First-principles data

Calculations on Ti3ZrGe2 in I4mm with WC yield a computed band gap of 0.00 eV. Calculations on AlB3N4 in Pm (-0.5% uniaxial strain along [001]) with r2SCAN+rVV10 yield an a of 4.460 Å, a b lattice parameter of 2.624 Å, a c of 5.182 Å, a D_calc of 3.188 g/cc, a mean nearest-neighbour (NN) spacing of 1.538 Å and a distance from nitrogen to the closest atom in its first coordination shell of 1.469 Å. Calculations on B2 TiAl in Pm-3m with PBEsol+DMFT yield a maximum dynamically screened moment of a d shell in the paramagnetic state of 0.289 μB, a max. d-shell μ_inst of 1.663 μB and a mass enhancement factor of 1.252. Calculations on Sn4SrSe5 in Immm (-1% uniaxial strain along [010]) with GGA-PBEsol (remark: without LO-TO splitting) yield an ω_max(Γ) of 193 1/cm. With r2SCAN+SOC, we obtain for NbIrCo in P63/mmc (at 8 GPa) a DOS near EF (about ±0.2 eV) of 0.711 states/eV per atom. Calculations on Al2SrSb2 in R-3m with HSE yield a computed lowest direct band-gap energy E_dir of 0.923 eV. With PET-OMat-S (machine-learned potential), we obtain for Al7Ag in Fm-3m a formation energy of 0.01 eV/atom. Calculations on Cu5Co4 in I4/mmm with EAM (force field) yield an elastic stiffness c44 of 93.17 GPa, a ν_VRH of 0.303, an aggregate compressional wave velocity VP of 4.909 km/s, a polycrystalline transverse sound velocity of 2.608 km/s and a Debye temperature ΘD from the average sound velocity of 384.7 K. Calculations on Au4W in R-3m with HSE (remark: without LO-TO splitting) yield an ω_max(Γ) of 163 1/cm. Calculations on Au3Sc2Ca in P4/mmm with r²SCAN yield a lowest zone-center optical phonon frequency (negative if imaginary) of 48.72 1/cm. With LDA, we obtain for AuNb2C in P63/mmc a computed band gap of 0.00 eV. With PET-OMat-S (machine-learned potential), we obtain for Au2ZnGeTe4 in I-4 (remark: without LO-TO splitting) an ω_max(Γ) of 191 1/cm. Calculations on AlCu2Ir in P2/m with rev-vdW-DF2 yield a DOS near EF (about ±0.2 eV) of 0.365 states/eV per atom and a ⟨vF⟩ of 6.096 10⁵ m/s. Calculations on LiGeP in R3m with LDA yield a formation energy of -0.33 eV/atom. Calculations on Au8Mn3Ti in Immm with MACE-MPA-0 (machine-learned potential) yield an incompressibility of 136 GPa. Calculations on CuAuCo in P3m1 (+3% biaxial strain in the (11-20) plane, other dimensions held) with PBEsol+DMFT yield a maximum dynamically screened moment of a d shell in the paramagnetic state of 1.702 μB and a max. d-shell μ_inst of 1.897 μB. With HSE, we obtain for Hg2MgS3 in Cmc21 a computed band gap of 1.72 eV. With r2SCAN+rVV10, we obtain for In2Zn2CdO6 in R3m (at 2.5 GPa) a computed lowest direct band-gap energy E_dir of 0.856 eV. Calculations on In4HgAs4S in R3m with r2SCAN+D3(BJ) yield a volume per atom of 27.7 Å³ per atom. Calculations on Ta2MnO6 in C2/m (on the lattice of MnV2O6) with HSE yield a maximum local spin moment of 4.553 μB. Calculations on Sr2Mg2PdPtSi4 in C222 with WC yield a volume per atom of 19.2 Å³ per atom. With HISS, we obtain for PtV2 in Fmmm (remark: without LO-TO splitting) an ω_max(Γ) of 321 1/cm. Calculations on Cd3Zn4Se7 in R3m (-2% biaxial strain in the (0001) plane) with Stillinger-Weber (force field) (remark: without LO-TO splitting) yield an ω_max(Γ) of 330 1/cm. Calculations on PdCaBaO4 in P2/m with LDA yield a formation energy of -2.12 eV/atom.